the reaction MoI4(g) + 6 Si2Cl6(g) → MoSi2(s) + 6 SiCl4(g) + 4 SiCl3I(g) | ωB97M(2) with measured sublimation enthalpies and rev-vdW-DF2's formation energy of the solid (remark: the same calculation in ωB97M-V missed its lab check) | reaction enthalpy at 298 K -4.66 eV
reaction WCl6(g) + 3 chd(g) → W(s) + 3 C6H6(g) + 6 HCl(g), chd: 1,3-cyclohexadiene | ωB97M-V with measured sublimation enthalpies (remark: this method missed its lab check) | reaction enthalpy at 298 K -1.23 eV
reaction 2 Ti(C6H6)2(g) + 1/2 Si2Cl6(g) → TiSi(s) + TiCl3(g) + 2 C6H6(g) + 6 C2H2(g) | CCSD(T) with measured sublimation enthalpies and rev-vdW-DF2's formation energy of the solid | reaction enthalpy at 298 K 10.89 eV
Co(CO)4(g) + 2 SiH3Cl(g) → CoSi(s) + SiCl2(g) + 4 CO(g) + 3 H2(g) | ωB97M-V with measured sublimation enthalpies and rev-vdW-DF2's formation energy of the solid (remark: this method missed its lab check) | reaction enthalpy at 298 K 0.05 eV
the reaction 2 Ru(Me-amd)2(CO)2(g) + 3 SiH3N(CH3)2(g) → Ru2Si3(s) + 4 CH3NCCH2(g) + 3 CH3NCH2(g) + 4 HCN(g) + 4 CO(g) + 12 H2(g), Me-amd: N,N'-dimethylacetamidinate | ωB97M-V with measured sublimation enthalpies and rev-vdW-DF2's formation energy of the solid (remark: this method missed its lab check) | reaction enthalpy at 298 K 14.45 eV
the reaction Ir(C2H4)2(acac)(g) + 7 NH3(g) → Ir(s) + 7 HCN(g) + 2 CO(g) + 29/2 H2(g), acac: acetylacetonate | CCSD(T) with measured sublimation enthalpies | reaction enthalpy at 298 K 13.17 eV
reaction Ru(tmm)(CO)3(g) + 4 O3(g) → Ru(s) + 5 CO2(g) + 2 CO(g) + 3 H2O(g), tmm: trimethylenemethane | ωB97M-V with measured sublimation enthalpies (remark: this method missed its lab check) | reaction enthalpy at 298 K -33.67 eV
the reaction Ti(CH3)Cl3(g) + Si2H6(g) → TiSi2(s) + H2(g) + CH4(g) + 3 HCl(g) | ωB97M-V with measured sublimation enthalpies and rev-vdW-DF2's formation energy of the solid (remark: this method missed its lab check) | reaction enthalpy at 298 K -0.09 eV
the reaction 1/2 [Cu(Me-amd)]2(g) + 1/4 O3(g) → Cu(s) + 3/4 HMe-amd(g) + 1/4 CH3NC(CH3)NCO(g) + 1/4 O2(g), HMe-amd: N,N'-dimethylacetamidine, Me-amd: N,N'-dimethylacetamidinate | ωB97M(2) with measured sublimation enthalpies (remark: the same calculation in ωB97M-V missed its lab check) | reaction enthalpy at 298 K -0.90 eV
reaction 5 TiCpCl3(g) + 27/2 Si2Cl6(g) + 5/2 H2(g) → Ti5Si3(s) + 24 SiCl4(g) + 5 CpH(g) | CCSD(T) with measured sublimation enthalpies and rev-vdW-DF2's formation energy of the solid | reaction enthalpy at 298 K 2.71 eV
reaction 1/2 [ScBr3]2(g) + 7/2 Si2Cl6(g) → ScSi(s) + 3 SiBrCl3(g) + 3 SiCl4(g) | ωB97M(2) with measured sublimation enthalpies and rev-vdW-DF2's formation energy of the solid (remark: the same calculation in ωB97M-V missed its lab check) | reaction enthalpy at 298 K 0.68 eV
reaction CoCp(CO)2(g) + 1/6 (CH3)2NNH2(g) → Co(s) + CpH(g) + 1/3 HCN(g) + 2 CO(g) | ωB97M-V with measured sublimation enthalpies (remark: this method missed its lab check) | reaction enthalpy at 298 K 0.23 eV
the reaction CoCp2(g) + 2 SiH4(g) → CoSi2(s) + 2 CpH(g) + 3 H2(g) | ωB97M-V with measured sublimation enthalpies and rev-vdW-DF2's formation energy of the solid (remark: this method missed its lab check) | reaction enthalpy at 298 K -2.50 eV